## orthorhombic TaSc₄N₅ (No. 71)
HSE results
theoretical band gap with SOC: 0.00 eV

## orthorhombic Au₂Sr₅Ge₂ (No. 64)
r²SCAN results
average volume per atom: 31.1 Å^3/atom